First-principles data

VTe (Cmcm, no. 63); AM05; formation enthalpy -0.12 eV/atom
L12 TiRh3, (110) plane strained biaxially by +2.4%; r²SCAN; crystallographic density D_x 10.23 g/cm³; nearest-neighbor distance averaged over all atoms 2.667 angstrom; shortest Ti–neighbor distance in the first coordination shell 2.667 angstrom; longest Ti bond length in the first coordination shell 2.770 angstrom; strain along the (110) plane normal -1.393 %; vs observed: unstrained TiRh3 (Pm-3m): density 10.51 g/cm³
WO3 (P-42_1m, no. 113), shear strain of +3% between the [110] and [001] directions; HSE06@PBE; calculated lowest direct band-gap energy E_dir 2.807 eV; vs observed: unstrained WO3 (P21/c): smallest direct gap 3.5 eV (direct optical gap, photoelectrochemical)
Pt2AuAl (P4/mmm, no. 123); GGA-PBEsol; wavenumber of the lowest-lying optical phonon at the Brillouin zone centre (negative if imaginary) 68.95 cm^-1
Ti2Al2C3 (C2/m); SevenNet-0 (machine-learned potential); volume 11.7 Å^3/atom
BaAlBr6 (Fm-3m, no. 225); DFT-LDA; mean density of states in a window of roughly ±0.2 eV centred on E_F 1.163 states/eV per atom
Fe3Al2 (Fdd2, no. 43), (010) plane strained biaxially by -1.6%; PBEsol+DMFT; largest persistent d-electron local moment in the paramagnet 1.176 μB; maximum short-time (τ = 0) d-shell moment 2.035 μB; quasi-particle mass in units of the bare band mass 2.629
PbCdSn2Se4 (Imma, no. 74); mBEEF (remark: doubtful: it includes the strain energy of another functional's geometry); formation enthalpy -0.39 eV/atom
Rh3GaGe2 (P6/mmm, no. 191); r²SCAN; calculated band gap 0.00 eV
GdSc2ZnN (P4/mmm, no. 123), at a pressure of 5 GPa; GGA-PBEsol; volume 17.4 Å^3/atom
SnHf2S2Se4 (P3m1); r2SCAN+rVV10; crystallographic density D_x 6.438 g/cm³; nearest-neighbor distance averaged over all atoms 2.625 angstrom; lattice parameter a 3.727 angstrom; unit cell dimension c 18.35 angstrom; average Hf-site bond length (6 nearest neighbors) 2.636 angstrom
YAlN2 (C2/m); WC (remark: doubtful: it includes the strain energy of another functional's geometry); formation enthalpy -1.59 eV/atom